First-principles data

- anatase (TiO<sub>2</sub>), point defect Mg<sub>Ti</sub>, charge -1, spin 1/2, about C2v symmetry, nucleus: Ti with 6 O at 1.84 to 2.07 Å, 2.07 Å from the atom with the most spin, mean of 2 alike: DD-PBE0 on HSE06 geometries (remark: this charge is never the stable one) isotropic HFCC of titanium-47 3.06 MHz, axial component of the ⁴⁷Ti hyperfine tensor, (A∥ − a<sub>iso</sub>)/2 -0.19 MHz, nuclear quadrupole coupling constant C<sub>Q</sub> of ⁴⁷Ti 16.8 MHz, spin-up minus spin-down electron count in the atom's Voronoi cell -0.023 electrons